DFT results

- LaMgIrSi2 [P4/nmm, No. 129]: PBE E_f -0.76 eV per atom
- Mn2VSbO6 [P1]: r²SCAN+U maximum local magnetic moment 4.17 μ_B, spontaneous magnetization 0.20 T, energy by which FM order is favored over the best competing order -9.3 meV per magnetic atom